Computed values

Crystal  Symmetry  Case  Theory  Remark  Result
single manganese adatom on a bare NiAl(110) surface  -  -  r2SCAN+rVV10  this method missed its lab check on barriers  hopping barrier along the easiest diffusion direction 0.425 eV; surface migration energy by the hopping mechanism, second easiest direction 0.591 eV
Si(111), with one OH on each top Si atom  -  reaction O-H* + InMe3 → O-InMe2* + CH4 (first ligand exchange), 1.15 nm² surface cell  transition-state theory on HSE06-D3(BJ)//r2SCAN+rVV10 with a ωB97M-V cluster correction  r2SCAN+rVV10 missed its lab check on barriers  log10 of the gas-surface reaction rate per available site (s⁻¹) at a reactant partial pressure of 1 Torr and 100 °C 0.3; log10 of the gas-surface reaction rate per available site (s⁻¹) at a reactant partial pressure of 1 Torr and 200 °C 0.0; log10 of the gas-surface reaction rate per available site (s⁻¹) at a reactant partial pressure of 1 Torr and 300 °C -0.2; log10 of the gas-surface reaction rate per available site (s⁻¹) at a reactant partial pressure of 1 Torr and 400 °C -0.2; log_10 k(100 °C) for barrier crossing by the adsorbed reactant (k in s⁻¹) 3.2; log_10 k(200 °C) for barrier crossing by the adsorbed reactant (k in s⁻¹) 5.2
Si₃N₄/Si(111) interface with a nearby nitrogen vacancy  -  3.2 Å from interface 1 in a-Si₃N₄, coordinated by 3 Si  r2SCAN  one site in one model; the same calculation in HSE06 missed its lab check  disproportionation energy U_eff for 2 D^q → D^(q+1) + D^(q−1), q = 0 0.62 eV
Mo(110)-(2×1)-O (θ = 1/2, 3-fold hollow sites)  -  surface Mo atom (bonded to O and 10 Mo, and to Cl of the adsorbate; 1.1 Å below the adsorbate-free surface's top heavy atom) beside intact adsorbed MoOCl4, surface coverage 0.89 nm⁻²  RPBE ΔSCF on r2SCAN+rVV10 geometries  its lab check passed, but had no case like this; partly dissociated, with a bond stretched by over 18%; at best metastable, as a reacted form is lower  BE(Mo 3d5/2) relative to the Fermi edge with single-line experimental calibration 228.16 eV; Mo 3d5/2 binding energy shift relative to the substrate peak 0.26 eV
dangling bond on a silicon atom with two Si and one O nearest neighbors, in the vicinity of the HfO₂/Si(001) interface  -  0.4 Å into the Si from interface 1, the upper (001) face of Si against HfO2, total charge +1, reaction: Si-H → bare Si + H in a nearby bond  r2SCAN  one path at one site in one model; only H's modes are counted; the same calculation in HSE06 missed its lab check  ZPE correction to the forward barrier (H) -0.072 eV; zero-point correction to the forward migration or reaction barrier for ²H -0.051 eV; ZPE correction to the reverse activation energy (H) -0.055 eV; zero-point contribution to the barrier of the back reaction with deuterium -0.039 eV; reaction ZPE change, products minus reactants, with ¹H -0.017 eV; ZPE(final state) − ZPE(initial state), D isotope -0.012 eV
bare Ru(0001)  -  W atom (bonded to 4 N, and to Ru of the surface) of intact adsorbed W(NtBu)2(NMe2)2, coverage 0.63 per nm²  RPBE ΔSCF on r2SCAN+rVV10 geometries  its lab check passed, but had no case like this; partly dissociated, with a bond stretched by over 18%; its calibration, in a metal, may not carry over; at best metastable, as a reacted form is lower; less sure for a transition metal in a compound  BE(W 4f7/2) relative to the Fermi edge with single-line experimental calibration 32.20 eV
amorphous indium-zinc oxide (2:1 In:Zn)  -  O atom (of a hydroxyl; neighbours Zn at 2.06 Å (which has 4 O), In at 2.19 Å (6 O); H at 0.995 Å; 1.0 Å from the defect) at interstitial H (charge -1; as a hydroxyl; nearest metals Zn at 2.4 Å, In at 2.8 Å, In at 2.9 Å, In at 3.0 Å and In at 3.1 Å)  r2SCAN  not checked against measurements; a learned potential made the glass; metals trap two of the electrons, and in HSE06 such forms are almost never as stable as charge +1; without the cell's charged background, about 0.2 eV higher per unit of positive charge; with the core hole its sign may differ  initial-state ΔBE(O 1s) vs. the O mean in the defect-free film 0.54 eV; O 1s binding energy shift without final-state effects, relative to the same atom in the absence of the defect 0.95 eV
a-InGaZnO (In:Ga:Zn = 1:2:1)  -  O atom (bonded to 1 In, 2 Ga and 1 Zn; 2.97 Å from the defect) at an O vacancy (charge +2; the missing O was bonded to 1 In, 1 Ga and 1 Zn; nearest metals Zn at 2.4 Å, Ga at 2.8 Å, In at 2.9 Å, Ga at 3.1 Å and Ga at 3.2 Å)  LAK on r2SCAN geometries  such values missed their lab check; a learned potential made the glass; the sign means little, as η is near 1  nuclear quadrupole coupling constant C_Q of ¹⁷O -2.38 MHz
amorphous In-Ga oxide (In:Ga = 1:2)  -  O atom (bonded to 3 In and 1 Ga; 3.18 Å from the defect) at an O vacancy with one H 4.3 Å away (charge +1; as H on metal; the missing O was bonded to 1 In and 2 Ga; the metals nearest to the vacant site are Ga at 1.9 Å, In at 2.0 Å, Ga at 2.3 Å, In at 2.9 Å and Ga at 3.5 Å)  LAK on r2SCAN geometries  such values missed their lab check; a learned potential made the glass  nuclear quadrupole coupling constant C_Q of ¹⁷O 2.97 MHz
zinc-blende GaP  F-43m  Si on P's site, charge 0, spin 1/2, about Cs symmetry, nucleus: P with 4 Ga at 2.36 to 2.39 Å, 3.82 Å from the atom with the most spin, mean of 2 alike  DD-PBE0 on HSE06 geometries  probably depends on the cell's size; sensitive to the k-mesh; the isotropic part lacks core polarization  isotropic component of the phosphorus-31 hyperfine tensor 19.2 MHz; b(³¹P) (A∥ = a + 2b) 19.5 MHz
SiMe3(NHSiMe3) adsorbed on hydroxylated monoclinic HfO2(-111), with 2.3 terminal OH, 2.3 bridging OH and 2.3 H2O per nm²  -  intact molecule, surface coverage 0.76 nm^-2  RPBE-D3//r2SCAN+rVV10  not checked against measurements  adsorbate binding energy Eb (more negative = stronger binding) -0.96 eV
amorphous indium-zinc oxide (1:2 In:Zn)  -  O atom (bonded to 4 Zn at 1.90 to 1.98 Å), pristine, quenched model 5  r2SCAN  such values missed their lab check; a learned potential made the glass  nuclear quadrupole coupling constant C_Q of ¹⁷O 1.93 MHz; quadrupolar asymmetry parameter ηQ 0.83
gas-phase dissociation Pt(CO)3(CNMe) → Pt(CO)2(CNMe) + CO  -  CNMe: methyl isocyanide  PBE0-D3(BJ)//ωB97X-D3(BJ)  not checked against measurements  bond dissociation energy at 0 K 0.73 eV
reaction Ir(cod)(Cp)* → Ir(cod)* + (Cp)* on Ir(111) precovered with 1.2 (Cp) per nm²  -  1.61 nm² cell, cod: 1,5-cyclooctadiene  r2SCAN+rVV10//rev-vdW-DF2  the same calculation in rev-vdW-DF2 missed its lab check on clean surfaces' barriers; any barrier to entering the layer is left out; DFT didn't follow the whole path  transition-state energy referenced to the vapor-phase reactant -0.17 eV
low-cristobalite SiO₂ (101) facet terminated by single silanols at 4.9/nm²  -  surface O atom (bonded to Si, and to Al of the adsorbate; 0.3 Å below the adsorbate-free surface's top heavy atom) beside the adsorbed product of the step O-AlMe2* + N2H4 → O-AlMe(NHNH2)* + CH4 (earlier: AlMe3 monomer binds at O-H and loses Me as CH4), surface coverage 0.61 nm⁻²  HSE06 ΔSCF on r2SCAN+rVV10 geometries  its lab check passed, but had no case like this; the product may have lower forms  O 1s BE (vs. E_vac of the adsorbate-free surface, one-point calibration to experiment) 536.80 eV; O 1s binding energy shift relative to the substrate peak -1.15 eV
hexagonal La₂O₃  P3̄m1  substitutional carbon impurity at the oxygen site (CO), overall spin moment 1 μB when the defect charge is -1, 0 μB when it is -2  HSE06  -  trap level Et − Ev (2-/-) 3.62 eV; trap depth Ec − Et (2-/-) 1.62 eV
aqueous acid attack by H₃O⁺ on cluster-modeled SiO₂ (SiF₃-OSiH₃) with hydrolytic Si-O bond rupture  -  no further explicit waters, etchant at 1 mol/L, associative path  LC-ωPBE-D3(BJ)/SMD//B3LYP-D4  this method missed its lab check; the change with temperature is unreliable; with so few waters the barrier may be far off  log10 k (Eyring, per bond, k in s⁻¹, 80 °C, 1 M etchant) -4.9; log10 k (Eyring, per bond, k in s⁻¹, 160 °C, 1 M etchant) -2.8
rearranged form of fluorinated β-Ga2O3(010), with terminal F and bridging F  -  recoil ejection of O from the surface, kick 25° from the outward normal at a random open azimuth to the O atom, which has 3 O-Ga bonds to the surface and lies 1.75 Å below the highest atom, 1.37 nm² cell at 0 K, one trajectory after a recoil of 10.05 eV  r2SCAN molecular dynamics  -  ΔE_pot(t = 5.84 fs) 1.52 eV; ΔE_pot(t = 11.61 fs) 4.48 eV; ΔE_pot(t = 19.47 fs) 7.00 eV; ΔE_pot(t = 30.79 fs) 7.80 eV; ΔE_pot(t = 42.23 fs) 8.35 eV; ΔE_pot(t = 58.51 fs) 8.65 eV
MgZnO2 (Pmc21) with H on 3.12% of the O sites (1.3×10²¹ cm⁻³)  -  ordered alloy, periodic array of neutral dopants, site beside 2 Mg and 2 Zn, at the undoped r2SCAN lattice, site symmetry m, no spin-orbit coupling  r2SCAN  the same calculation in HSE06 missed its lab check; another form is close in energy, and other methods may prefer it  a-axis optical mass m*_opt (undoped host, rigid bands, same electron concentration) 0.496 mₑ; electron optical effective mass along b from the rigid bands of the pristine host at equal carrier density 0.516 mₑ; optical effective mass along the c axis (undoped host, rigid bands, same electron concentration) 0.505 mₑ
bare bixbyite Sc2O3(111)  -  reaction Sc(CH3COO)* + CH3COOH(g) → Sc(CH3COO)2* + H* (on O) at a top Sc atom (originally bonded to 5 O), 1.67 nm² cell  ωB97M-V//r2SCAN+rVV10  not checked against measurements; a state may be metastable  reaction energy of ligand uptake -2.26 eV
transition state in the aqueous cleavage of the Ge-H bond of GeH(SiH3)2-H (a cluster model of SiGe) by water (helped by NH3)  -  3 further explicit waters, etchant at 1 mol/L, direct path with no adduct; at this point: Ge-O forms, Ge-H breaks and H transfer  B3LYP-D4/C-PCM  -  length of the Ge–H bond to the leaving group 2.062 Å; imaginary frequency magnitude 1297 cm⁻¹; germanium–oxygen separation along the forming bond 1.967 Å; angle θ between the incipient bond and the bond to the leaving group (LG) 175 degrees
decomposition of adsorbed Al(CH₃)₂Cl to adsorbed Al(CH₃)Cl and CH₃ over Al/Rh-terminated RhAl(110) with 15.8 preadsorbed rhodium atoms per square nanometer  -  1.01 nm² surface supercell  r2SCAN+rVV10//rev-vdW-DF2  the same calculation in rev-vdW-DF2 missed its lab check on clean surfaces' barriers; no saddle, as the path falls straight to the products; the top lies below the separated reactants or products  maximum energy along the proposed reaction path, relative to the gas-phase reactant -2.87 eV
monoclinic ZrO2  P21/c  As on Zr's site, net spin 1 μB at charge -2 and 0 μB at charge -3  HSE06  one charge is never the lowest (negative U); the same atoms are lower as another defect; such barriers missed their lab check, and real ones can be far lower  ΔEb for electron capture, q = -2 (classical, from potential energy curves along the configuration coordinate) 0.12 eV; Marcus barrier for electron capture in charge state -2 0.10 eV
TaCp(CO)4 adsorbed on N-terminated ε-TaN(10-11)  -  -  rev-vdW-DF2  this method missed its lab check on binding energies  harmonic Gibbs free energy of adsorption at 10 Pa and 200 °C -2.26 eV; harmonic Gibbs free energy of adsorption at 10 Pa and 300 °C -1.93 eV; harmonic Gibbs free energy of adsorption at 10 Pa and 400 °C -1.60 eV